crystal, method, enthalpy of formation [eV/atom], observed
wurtzite ZnS, DFT-PBEsol, -0.82, ZnS (phase not stated): formation enthalpy -202.9 kJ/mol (298 K)